First-principles data

crystal & symmetry & case & theory & remark & defect concentration for a 10% reduction in lattice thermal conductivity at room temperature [cm^-3] & defect concentration for a 50% reduction in lattice thermal conductivity at room temperature [cm^-3] \\
\hline
diamond-cubic Ge & Fd$\bar{3}$m, No. 227 & Y at a substitutional site (Y$_{Ge}$), charge -1, Y relaxed off the site, no free-carrier scattering & r²SCAN + T-matrix and Boltzmann transport & this method missed its lab check on dopants that give free carriers; rough, as an atom is too loosely held to be harmonic & 2.1e+18 & 4e+19 \\